Calculated properties

With r²SCAN, we obtain for D023-VAl3 (space group I4/mmm, no. 139) a mean V Bader volume of 14.6 Å³ and a mean Al Bader volume of 14.4 Å³.

With r²SCAN, we obtain for trigonal lithium cerium antimonide Li3CeSb2 (space group P-3m1, no. 164) a mean Li Bader volume of 3.9 Å³, a mean Ce Bader volume of 23.8 Å³ and a mean Sb Bader volume of 50.8 Å³.

Calculations on hexagonal CaMnAl9 intermetallic (space group P63/mmc, no. 194) with r²SCAN yield a mean Ca Bader volume of 15.1 Å³, a mean Mn Bader volume of 30.9 Å³ and a mean Al Bader volume of 16.7 Å³.

With r²SCAN, we obtain for monoclinic PdPtBi intermetallic (space group C2/m, no. 12) a mean Pd Bader volume of 17.8 Å³, a mean Pt Bader volume of 19.4 Å³ and a mean Bi Bader volume of 23.9 Å³.

With r2SCAN+U, we obtain for CoIn2NpO8 (space group C2/m) a mean Co Bader volume of 9.0 Å³, a mean In Bader volume of 11.8 Å³, a mean Np Bader volume of 13.2 Å³ and a mean O Bader volume of 13.3 Å³.

With r²SCAN, we obtain for orthorhombic Rb2MoO2F4 (space group Ama2, no. 40) a mean Rb Bader volume of 24.6 Å³, a mean Mo Bader volume of 8.6 Å³, a mean O Bader volume of 16.4 Å³ and a mean F Bader volume of 15.0 Å³.

With r²SCAN, we obtain for orthorhombic Y5AsSe4 (space group Immm, no. 71) a mean Y Bader volume of 16.1 Å³, a mean As Bader volume of 33.2 Å³ and a mean Se Bader volume of 31.7 Å³.

Calculations on monoclinic C10H9N (space group P21/c, no. 14) with r2SCAN+rVV10 yield a mean C Bader volume of 10.3 Å³, a mean H Bader volume of 6.4 Å³ and a mean N Bader volume of 16.8 Å³.

With r²SCAN, we obtain for triclinic Ba2P2O7 (space group P1, no. 1) a mean Ba Bader volume of 24.0 Å³, a mean P Bader volume of 2.9 Å³ and a mean O Bader volume of 16.3 Å³.

Calculations on rhombohedral Ca2Mg2Zn15 intermetallic (space group R-3m, no. 166) with r²SCAN yield a mean Ca Bader volume of 14.2 Å³, a mean Mg Bader volume of 6.6 Å³ and a mean Zn Bader volume of 18.0 Å³.

With r²SCAN, we obtain for tetragonal titanium silicide Ti3Si (space group I-4, no. 82) a mean Ti Bader volume of 13.7 Å³ and a mean Si Bader volume of 23.9 Å³.

With r²SCAN, we obtain for orthorhombic Y4IrSn3 intermetallic (space group Pmm2, no. 25) a mean Y Bader volume of 17.4 Å³, a mean Ir Bader volume of 34.2 Å³ and a mean Sn Bader volume of 35.0 Å³.